First-principles data

perovskite YGaO3 (space group Pnma), interstitial Cu by the study of a defect (r2SCAN, against HSE06's band edges) => defect formation energy for a midgap Fermi level, minimized over the allowed atomic chemical potentials 3.94 eV, copper interstitial defect formation energy relative to the pure element, with the Fermi level at midgap 3.94 eV
monoclinic GeNb2O6 (space group No. 15), lithium substitutional on germanium (LiGe) by the study of a defect (r2SCAN, against HSE06's band edges) => defect formation energy for a midgap Fermi level, minimized over the allowed atomic chemical potentials 0.71 eV